AgPdTi4 [Cmmm, No. 65] | HSE06 hybrid DFT | DOS within ~0.2 eV of EF 0.412 states/eV per atom